A (0 1 0) slab of CuSc2Se (Cmcm) (10.5 Å film) was studied in PET-OMAD-S (machine-learned potential), where its E_surf equals 0.5 J m-2.

A (10-10) slab of Cu4AgNi (P-3m1) (6.7 Å film) was studied in EAM (force field), where its E_surf equals 1.4 J m-2.

Within HSE06 hybrid DFT, the (001) surface of RuBiO4 (P21/c) (7.3 Å film) (remark: doubtful: it includes the strain energy of another functional's geometry) is found to have an E_surf of 0.5 J m-2.

A (1 0 0) slab of InKTe2 (I4/mcm) (8.6 Å film) was studied in r²SCAN+SOC, where its E_surf equals 0.2 J m-2.

The (100) surface of triclinic IrTe2 (P-1) (9.1 Å film) was studied in DFT (PBEsol), where its E_surf equals 1.0 J m-2.

A (0 0 1) slab of Pd4Cr (I4/m) (7.7 Å film) was studied in r²SCAN+rVV10 (remark: not the ground state; doubtful: it includes the strain energy of another functional's geometry), where its E_surf equals 2.0 J m-2.

Within DFT (PBEsol), a (1 0 0) slab of CaBaTe4 (P4/nbm) (13.8 Å film) is found to have an E_surf of 0.4 J m-2.

Within PET-MAD-S 1.6 (machine-learned potential), a (0 1 0) slab of SnPtSc2 (P21/m) (6.6 Å film) is found to have an E_surf of 1.4 J m-2.